methylated amorphous SiO2 (a model of SiOCH), with 2.8 Si-CH3 and 1.4 OH per nm², H2 adsorbed on a full inhibitor layer of HCOOH (bound by HCOOH + OH* → CHO2* + H2O; 1.4 per nm²), 1.45 nm² cell by transition-state theory on optB88-vdW//r²SCAN+rVV10 (remark: r2SCAN+rVV10 missed its lab check on layers' densities and losses; one patch of a glass that a learned potential made; the slab may have a lower form) -> Arrhenius E_a for molecular desorption at 250 °C 0.04 eV, 150 °C rate constant for desorption as the intact molecule, as log10(k/s⁻¹) 11.6, 250 °C rate constant for desorption as the intact molecule, as log10(k/s⁻¹) 11.7, 350 °C rate constant for desorption as the intact molecule, as log10(k/s⁻¹) 11.8, 450 °C rate constant for desorption as the intact molecule, as log10(k/s⁻¹) 11.8